First-principles data

According to r²SCAN+rVV10, rock-salt BaO (gap: HSE06, wavelength: 589, thickness: 500) has a calculated Kane energy E<sub>P</sub> of the lowest direct interband transition of 0.00 eV.
According to r²SCAN+rVV10, K<sub>2</sub>AuBi in Cmcm (gap: HSE06, wavelength: 589, thickness: 500) has a calculated Kane energy E<sub>P</sub> of the lowest direct interband transition of 0.41 eV.
At the r²SCAN level, orthorhombic InS shows a calculated Kane energy E<sub>P</sub> of the lowest direct interband transition of 4.04 eV and a calculated blueshift of the optical absorption onset from the electronic band gap of 0.72 eV.
At the r²SCAN level, NbOBr2 in P-1 shows a calculated Kane energy E<sub>P</sub> of the lowest direct interband transition of 0.05 eV.
According to r²SCAN, Ca<sub>3</sub>SnH<sub>2</sub> in Cmcm has a calculated Kane energy E<sub>P</sub> of the lowest direct interband transition of 0.00 eV.
According to r²SCAN, VBO<sub>4</sub> in I4<sub>1</sub>/amd has a calculated Kane energy E<sub>P</sub> of the lowest direct interband transition of 0.01 eV.
According to r²SCAN, SrSnS<sub>2</sub> in Pm has a calculated Kane energy E<sub>P</sub> of the lowest direct interband transition of 1.82 eV and a calculated blueshift of the optical absorption onset from the electronic band gap of 0.28 eV.
According to r²SCAN, RbTeO<sub>2</sub>F in P2<sub>1</sub>/m has a calculated Kane energy E<sub>P</sub> of the lowest direct interband transition of 0.71 eV.
According to r²SCAN+rVV10, Rb<sub>2</sub>Zn<sub>2</sub>AsP in P-6m2 has a calculated Kane energy E<sub>P</sub> of the lowest direct interband transition of 3.43 eV.
At the r²SCAN level, LiTaMoO<sub>6</sub> in P-42<sub>1</sub>m shows a calculated Kane energy E<sub>P</sub> of the lowest direct interband transition of 0.00 eV.
At the r²SCAN level, Ba<sub>8</sub>Ti<sub>3</sub>SiS<sub>16</sub> in Cm shows a calculated Kane energy E<sub>P</sub> of the lowest direct interband transition of 0.07 eV.
At the r²SCAN level, zinc-blende GaP in F-43m (gap: HSE06, wavelength: 589, thickness: 500) shows a calculated Kane energy E<sub>P</sub> of the lowest direct interband transition of 16.88 eV.